Within DFT (r2SCAN), Ag6 Al6 Sc1 (space group No. 71) is found to have a minimum silver–aluminum bond distance d_min of 2.66 Å, a smallest aluminum–aluminum separation d_min of 2.66 Å and a minimum scandium–silver bond distance d_min of 3.00 Å. Within DFT (r2SCAN), Ag2 La1 Y2 (space group No. 63) is found to have a minimum yttrium–silver bond distance d_min of 3.04 Å and a minimum lanthanum–silver bond distance d_min of 3.26 Å. Within r²SCAN+rVV10, K1 Na5 Se3 (space group No. 63) is found to have a minimum sodium–selenium bond distance d_min of 2.82 Å, a smallest sodium–sodium separation d_min of 2.91 Å and a minimum potassium–selenium bond distance d_min of 3.46 Å. VNiB (space group Cmcm) was studied in DFT (r2SCAN), where its smallest boron–boron separation d_min equals 1.74 Å, its minimum nickel–boron bond distance d_min equals 2.11 Å and its minimum vanadium–boron bond distance d_min equals 2.24 Å.